Formula & System & Functional & Remark & Mo 3d5/2 core-level binding energy relative to E$_F$ (calibrated against one experimental peak) [eV] & Binding energy offset of the molybdenum 3d5/2 photoemission peak from the substrate's own peak [eV] & Mo 3d5/2 XPS shift due to initial-state effects, measured from the substrate's own peak [eV] & Final-state contribution to the Mo 3d5/2 core-level shift relative to the substrate peak [eV] \\
\hline
clean Mo(110) surface & surface Mo atom (bonded to H and 10 Mo, and to Hf of the adsorbate; 0.1 Å above the adsorbate-free surface's top heavy atom) beside reacted HfCp2Me2 (split into C11H13Hf (on Mo) and CH3 (on Mo)), surface coverage 0.89 nm⁻² & r2SCAN ΔSCF on r2SCAN+rVV10 geometries & its lab check passed, but had no case like this; other products may be lower & 227.82 & -0.08 & 0.04 & -0.12 \\